DFT results

[DFT-r2SCAN] Ga2Cd2Ni3 (space group I4/mmm, tetragonal): E_form = -0.22 eV atom⁻¹
[DFT-r2SCAN] Bi2Tc10Ti12Ba (space group P4/mmm, tetragonal): E_form = -0.56 eV atom⁻¹
[DFT-HSE06] CaGaSnN3 (space group Cc): E_form = -0.45 eV atom⁻¹
[r2SCAN+rVV10] CaSn2Bi (space group Cmcm): E_form = -0.42 eV atom⁻¹
[DFT-r2SCAN] antiperovskite Ni3CoN: E_form = 0.08 eV atom⁻¹
[r2SCAN+rVV10] Zn3PtYSr2K (space group P-3m1, trigonal): E_form = -0.45 eV atom⁻¹
[DFT-r2SCAN] ordered Mg0.7Zn0.3O (space group Pmmm, orthorhombic): E_form = -2.54 eV atom⁻¹
[r2SCAN+U] VAl2O4 (space group Pmma, orthorhombic): E_form = -3.04 eV atom⁻¹
[DFT-r2SCAN] GaSc7N7 (space group P4/nmm, tetragonal): E_form = -1.97 eV atom⁻¹
[DFT-r2SCAN] Al3CuMn3Si (space group Amm2, orthorhombic): E_form = -0.26 eV atom⁻¹
[DFT-r2SCAN] CuPmO2 (space group R-3m, rhombohedral): E_form = -2.49 eV atom⁻¹
[DFT-r2SCAN] RhCoGe2 (space group C2/m, monoclinic): E_form = -0.29 eV atom⁻¹
[DFT-r2SCAN] Ti2SnO6 (space group P-31m): E_form = -2.79 eV atom⁻¹
[PBE0] Pd2Mg21Ca11Li2O36 (space group Cm, monoclinic): E_form = -2.60 eV atom⁻¹
[r2SCAN+rVV10] HgHfB (space group P-3m1, trigonal): E_form = -0.61 eV atom⁻¹
[DFT-HSE06] LuLaSi2B2O10 (space group Pc, monoclinic): E_form = -3.09 eV atom⁻¹
[r2SCAN+rVV10] SnIr2TeSe2 (space group P21): E_form = -0.26 eV atom⁻¹
[r2SCAN+rVV10] ThYAsO2 (space group C2/m, monoclinic): E_form = -3.16 eV atom⁻¹
[r2SCAN+U+rVV10] CrCuO4 (space group C2/c, monoclinic): E_form = -1.34 eV atom⁻¹
[r2SCAN+rVV10] BaSi2O5 (space group Pnma): E_form = -3.21 eV atom⁻¹; vs measured: formation enthalpy -585.5 kcal/mol (298 K)
[DFT-r2SCAN] Hf4Si3As5 (space group P-42m, tetragonal): E_form = -0.78 eV atom⁻¹
[r2SCAN+U+rVV10] Cu2LuO4 (space group I4_1/a, tetragonal): E_form = -1.93 eV atom⁻¹
[HSEsol] NaMgZnBeScSe5 (space group Pm): E_form = -1.32 eV atom⁻¹
[r2SCAN+rVV10] ZnNa2H2Te (space group Pnma, orthorhombic): E_form = -0.48 eV atom⁻¹